Formula	Space group	Theory	Mean density of states in a window of roughly ±0.4 eV centred on EF [states/eV per atom]
Ti2MnRh2AuGa2	P-4m2	DFT (r2SCAN)	0.404